First-principles data

- pristine Ru(0001), surface Ru atom (bonded to 9 Ru, and to S of the adsorbate; level with the adsorbate-free surface's top heavy atom; one of 2 alike) beside intact adsorbed HexSH, at a coverage of 0.99/nm²: r2SCAN+rVV10 (remark: at best metastable, as a reacted form is lower) length of the shortest ruthenium–ruthenium bond 2.62 Å, maximum Ru–Ru bond length 2.75 Å, distance from surface Ru to the bonded S atom of the adsorbate 2.30 Å